With PET-OMat-S (machine-learned potential), we obtain for W substituting for Ti in SiTiN2 [R-3m] (1 in 7) a substitutional energy of 2.88 eV. With DFT-LDA, we obtain for the neutral $\mathrm{V_{O}}$ defect (next to 2 Zr) in ordered Zr$_{0.5}$Ti$_{0.5}$O$_{2}$ [Pmc2$_{1}$, #26] (24-atom cell, μ$_{i}$ = μ$_{i}$(pure element)) (remark: doubtful: it includes the strain energy of another functional's geometry) a defect formation enthalpy ΔH$_{f}$ of 6.70 eV. Calculations on the neutral $\mathrm{V_{As}}$ defect (next to 1 Al and 3 Ga) in Ga$_{2}$Al$_{2}$PAs$_{3}$ [P3m1, #156] (32-atom cell, μ$_{i}$ = μ$_{i}$(pure element)) with MACE-MPA-0 (machine-learned potential) yield a defect formation enthalpy ΔH$_{f}$ of 2.99 eV. Calculations on the (0 1 0) facet of strontium tin sulfide (SrSnS$_{3}$) [Pnma, #62] (film 5.8 angstroms in thickness) with HSE06@PBE yield a calculated E$_{g}$ (direct) of 2.607 eV. Calculations on the (11-20) surface of α-NaFeO2 [R-3m] (4.6 Å film) with DFT (PBE) (remark: not the ground state) yield a surface energy per unit area of 0.66 J/m2. With DFT-LDA, we obtain for tantalum tungsten molybdenum sulfide (TaWMoS$_{6}$) [Cm, #8] a DOS near E$_{F}$ (about ±0.2 eV) of 0.305 states/eV per atom. Calculations on the $\mathrm{Pb_{Ga}}$ defect in AgGaTe$_{2}$ (silver gallium telluride) [I$\bar{4}$2d, #122] (site fraction 1/8) with r2SCAN meta-GGA (remark: doubtful) yield a total magnetic moment per cell of 0.500 μ_B and a maximum local spin moment of 0.047 μ_B. With r2SCAN+rVV10, we obtain for a neutral Al vacancy (site 4 of 5) in GaAl5P3Sb3 [P1] (24-atom cell, from the pure elements) (remark: doubtful: it includes the strain energy of another functional's geometry) a defect formation enthalpy ΔH$_{f}$ of 1.96 eV.